First-principles data

* In2Ga3Sb5 (I-4m2), +2.4% biaxial strain in the (001) plane, other dimensions held: vdW-DF-cx (remark: doubtful) E_strain 10.86 meV per atom
* monoclinic GeN8Si5 (Pm), under biaxial strain of -1% in the (001) plane: GFN1-xTB (tight binding) cell volume per atom 11.4 Å³ per atom
* Si3H (P-3m1), +2% biaxial strain in the (0001) plane: PBE calculated E_g 0.86 eV
* rhombohedral AlGaIn2O6 (R3): PBE cell volume per atom 11.0 Å³ per atom
* orthorhombic CoMn2NiP2 (Pmn2_1), under biaxial strain of +3% in the (001) plane: PBEsol total magnetic moment per atom 0.87 μ_B/atom
* orthorhombic Cs2S3 (dicesium trisulfide) (Cmc2_1), under +5.4% shear between [010] and [001]: r2SCAN+rVV10 E_strain 2.075 meV per atom, τ 0.368 GPa
* rhombohedral BiO3Ru (R3c), under biaxial strain of -0.8% in the (0001) plane: PBE cell volume per atom 12.3 Å³ per atom
* trigonal Cu2GaO4Sc (P312), under biaxial strain of +1.5% in the (0001) plane: PBEsol electron effective mass m* 0.61 m₀
* tetragonal Co2Fe2Ni3Pt (P4mm): MACE-MPA-0 (machine-learned potential) lowest zone-centre optic mode frequency (negative when imaginary) 113.5 1/cm
* FePt2Ni (Pmmm), +1.2% uniaxial strain along [001]: EAM (force field) E_strain 0.805 meV per atom, axial stress under uniaxial loading (tensile positive) 1.640 GPa
* rhombohedral CdMgSSe (R3m): LDA electron effective mass m* 0.15 m₀
* orthorhombic epsilon-gallia: r²SCAN theoretical density 6.132 g/cm^3, avg. NN distance r_NN 1.872 Å, unit cell dimension a 5.043 Å, b-axis lattice constant 8.673 Å, lattice parameter c 9.285 Å, average first-shell bond length around the Ga site 1.982 Å; vs lab value: a = 2.904 Å (ε, pseudo-hexagonal cell approximating orthorhombic structure, on the paper's own axes); Ga2O3 (corundum, R-3c): density = 6.44 g/cm³ (calculated from unit cell)